Computed values

Task: estimate the DD-PBE0 on HSE06 geometries result for a substitutional yttrium impurity at the germanium site in quartz-type GeO2 (spin-1 center in the +1 charge state, symmetry close to C1) (remark: a lower, rearranged state exists; the ground state is unsure).
Answer: spin population summed over all Ge atoms -0.01 electrons, spin population summed over all O atoms 2.02 electrons and spin population summed over all Y atoms -0.01 electrons